Ga$_2$Se$_2$Te$_2$Zn (C2, No. 5) | LDA | cell volume per atom 26.1 Å3/atom
HfI$_6$O$_3$Th$_2$ (Cm, No. 8) | MACE-MPA-0+D3(BJ) (machine-learned potential) | G$_H$ 16.05 GPa | Hill-averaged Young's modulus 42.09 GPa | highest phonon frequency at q = 0 for the cell used in the calculation 507.6 cm⁻¹ | energy of mixing ΔE$_{mix}$ (reference states: ThOI$_2$ and HfOI$_2$, both in space group R3m) 23.17 meV atom⁻¹ | Poisson's ratio ν$_H$ in the Hill approximation 0.311
MoV$_4$Zr (F$\bar{4}$3m, No. 216) | r²SCAN | cell volume per atom 15.2 Å3/atom
CSc$_3$Zn (P6$_3$/m, No. 176), at the lattice parameters of Sc$_3$ZnO | HISS | calculated bandgap energy 0.00 eV
BaGeP$_2$Se$_8$ (C2/m, No. 12) | AM05 | electronic density of states near the Fermi level (within about 0.4 eV) 0.307 states/eV per atom
ordered Sr$_{0.5}$Ca$_{0.5}$AlSiO$_4$F (C2, No. 5), -1.5% isotropic strain within the (010) plane | HSE06 | calculated bandgap energy 7.30 eV
AgCsTe (P$\bar{6}$m2, No. 187) | r2SCANh | calculated minimum direct band gap 1.503 eV
Au$_2$Ni$_3$Y (P6/mmm, No. 191) | r²SCAN | cell volume per atom 16.0 Å3/atom
Ni$_5$PSi (P4/mmm, No. 123) | r²SCAN | cell volume per atom 10.9 Å3/atom
In4Ga2As3Sb3 (P3m1), -0.5% uniaxial strain along [1-100] | r²SCAN | cell volume per atom 29.8 Å3/atom
KLiTe (P$\bar{6}$m2, No. 187) | QSGW | calculated minimum direct band gap 4.225 eV
Cu$_3$LiO$_2$ (P2, No. 3) | MGGAC | calculated minimum direct band gap 1.358 eV